First-principles data

## orthorhombic Cu₂Ga₆AsP₃Te₄ (space group Fmm2)
PBEsol results
energy of mixing from CuGa3As2Te2 and CuGa3P2Te2 in the P-4m2 structure: 0.902 meV/atom